First-principles data

We ran r2SCAN+rVV10 on Ge3I4Br2 in P-3m1, no. 164 and found that its energy of formation is -0.4 eV per atom.
When NiMo in P21/m, no. 11 is calculated with r2SCAN, the energy of formation is 0.0 eV per atom.